formula, symmetry, case, theory, remark, static dielectric constant ε_0, experiment
CdB2O4, Cccm, -1.6% uniaxial strain along [100], PBEsol, -, 11.2, -
ceria (CeO2), Fm-3m, -, PBEsol, -, 28.6, "static permittivity = 21.2 (293 K, at 0.5 to 1.5 MHz)"
LiCd2GaTe4, I-42m, at 6 GPa, r2SCAN, -, 9.4, -
MgGeP2O8, "C2/m, monoclinic", +1% axial strain in the [001] direction, PBEsol, -, 9.5, -
Si2Se2SO, "C2, monoclinic", -, r2SCAN, -, 6.9, -
Ba2MgS2Br2, "I4/mmm, tetragonal", -, PBEsol, -, 14.4, -
BeCN2, "I-4m2, tetragonal", -, LDA, -, 6.4, -
vacancy-ordered double perovskite Rb2SnCl6, -, -1% axial strain in the [001] direction, PBEsol, -, 7.7, -
CdZnS2, R3m, -, r2SCAN, -, 9.1, -
SiS2, "P3_221, trigonal", at 3 GPa, LDA, -, 10.2, -
Rb2CdF2Cl2, "I4/mmm, tetragonal", at 1.5 GPa, r2SCAN, -, 5.7, -
wurtzite-stannite Ag2ZnSiS4, -, (001)-plane biaxial strain: +1%, PBEsol, doubtful, 9.3, -
Ir2As2TeSe, P21, -, PBEsol, -, 23.9, -
LiPF6, "Fm-3m, cubic", -, PBEsol, -, 5.3, -
Ag3TiF7, R3m, -1% uniaxial strain along [11-20], r2SCAN, -, 9.1, -
LiTlS, P3m1, -, N12, -, 14.7, -
Mg3Zr2TiN6, C2/m, -, PBEsol, -, 143.4, -
SrB2PtO6, R-3, +1% biaxial strain in the (11-20) plane, PBEsol, -, 8.9, -
TiO2(B), C2/m, +1% uniaxial strain along [001], PBEsol, -, 31.2, "unstrained TiO2 (rutile, P42/mnm): static permittivity = 173 (single crystal, along the principal crystal axis)"
Na2Li2SnO4, "C2/m, monoclinic", -, r2SCAN, -, 7.1, -
SrLa2SnO6, "R-3, rhombohedral", -, r2SCAN, -, 19.7, -
SrAgSCl, "P4/nmm, tetragonal", +2.4% axial strain in the [001] direction, PBEsol, doubtful, 31.9, -
KNaCa2F2Br4, "Amm2, orthorhombic", -, r2SCAN, -, 6.4, -
Lu3Se2SF3, R32, -, PBEsol, -, 19.2, -
Mg2Zn3STe4, "R3m, rhombohedral", -, PBEsol, doubtful, 10.0, -
CsKGeCl6, "F-43m, cubic", -, PBEsol, -, 9.3, -
K3Na3SbAs2H3, R3, -, r2SCAN, -, 12.3, -
Ba2BeN2, "I4/mmm, tetragonal", -, PBEsol, doubtful, 45.3, -
CuGaBr4, "I-4, tetragonal", -, PBEsol, -, 5.7, -
BaSc2HfO6, "R3, rhombohedral", -, r2SCAN, -, 17.6, -
RbYSeTe, "R3m, rhombohedral", -, PBEsol, -, 13.0, -
Na2YScS4, "P2/m, monoclinic", -, r2SCAN, -, 14.0, -